Simulation summary

When recoil-free γ-ray resonance absorption by iridium-193 in orthorhombic Ir5MgSc6 (Immm) is calculated with DFT-r2SCAN, the average Mössbauer isomer shift (IS) referenced to iridium metal is 1.34 mm/s. When the 193Ir Mössbauer spectrum of Sr2Ir3PdSn4 (P-4m2) is calculated with DFT-r2SCAN, the average Mössbauer isomer shift (IS) referenced to iridium metal is 0.17 mm/s.